Computed values

compound & symmetry & system & theory & remark & total energy with respect to the face-centered cubic phase [meV per atom] \\
\hline
hcp Al & P63/mmc & - & TPSS & doubtful: it includes the strain energy of another functional's geometry & 35.43 \\
hcp Ag & P63/mmc & hexagonal close-packed starting structure & rSCAN & doubtful: it includes the strain energy of another functional's geometry & 4.76 \\